Within DFT-LDA, TiSi<sub>4</sub>C<sub>5</sub> (No. 44) is found to have a calculated smallest direct gap of 1.201 eV.

Ni4MgSb (C2/m) was studied in DFT-LDA, where its volume equals 12.5 Å³ per atom.

Within DFT (PBEsol), Al<sub>3</sub>InN<sub>4</sub> (No. 156) (+2.4% biaxial strain in the (0001) plane) is found to have a volume of 12.0 Å³ per atom.

PbInScCl<sub>6</sub> (No. 149) (on the lattice of ScInPbBr6) was studied in HSE06+BSE, where its binding energy of the lowest direct exciton equals 1.356 eV, its energy of the lowest bright exciton equals 3.567 eV and its refractive index at 589 nm with excitons equals 2.048.

Mo<sub>3</sub>HfS<sub>5</sub>Te<sub>3</sub> (No. 156) was studied in HSE06+D3(BJ), where its volume equals 19.5 Å³ per atom.

Within r2SCAN meta-GGA, Y4Hf3ZrBi4 (C2/m) is found to have a density of 9.575 g/cm³, a mean distance to the nearest neighbour of 3.101 Å, a lattice constant a of 6.105 Å, a lattice constant b of 16.92 Å, a lattice constant c of 6.105 Å and a β of the conventional cell of 90.25 °.

Within MACE-MPA-0 (machine-learned potential), Zn<sub>3</sub>MgCd<sub>2</sub>Se<sub>6</sub> (No. 1) is found to have a volume of 26.3 Å³ per atom.

Zr<sub>3</sub>LuN<sub>4</sub> (No. 221) was studied in MACE-MPA-0 (machine-learned potential), where its shear modulus (Hill average) equals 153.0 GPa, its Young's modulus (Hill average) equals 380.4 GPa, its elastic constant C11 equals 503.4 GPa, its elastic constant C12 equals 119.1 GPa, its elastic constant C44 equals 131.2 GPa and its Poisson's ratio (Hill average) equals 0.243.

SrBa<sub>2</sub>NAs (No. 123) was studied in DFT (PBEsol), where its elastic constant C44 equals 30.76 GPa, its Poisson's ratio (Hill average) equals 0.225, its longitudinal speed of sound in a polycrystal equals 4.052 km/s, its transverse speed of sound in a polycrystal equals 2.413 km/s and its elastic Debye temperature equals 258.8 K.

Ca<sub>2</sub>GeTe<sub>3</sub> (No. 164) was studied in r2SCAN meta-GGA (remark: doubtful), where its hole mass (harmonic mean over directions) equals 1.323 m_e.

InGaS2Se (Cmc21) (-0.75% uniaxial strain along [010]) was studied in rVV10, where its volume equals 24.1 Å³ per atom.

Rb₄HFBr₂ (P2/m) was studied in HSE06 hybrid DFT (remark: doubtful), where its hole mass (harmonic mean over directions) equals 3.127 m_e.

AlCr (No. 63) was studied in HSE06 hybrid DFT (remark: doubtful: it relaxed to a cell whose proportions differ from the given one's by over 8%), where its net moment equals 2.00 μB per atom.

Within LAK, TiSnO4 (I-4m2) is found to have an energy of mixing from TiO2 and SnO2 in the I41/amd structure of 32.30 meV/atom.

Within PBEsol+DMFT, InNi<sub>3</sub> (No. 221) (+2% uniaxial strain along [110]) is found to have a largest lasting moment of a d shell in the paramagnet of 0.224 μB, a largest instantaneous moment of a d shell of 1.005 μB and a mass enhancement of the quasiparticles of 1.925.

Within MACE-MPA-0 (machine-learned potential), TiTa2NbC4 (Pmm2) is found to have a volume of 11.0 Å³ per atom.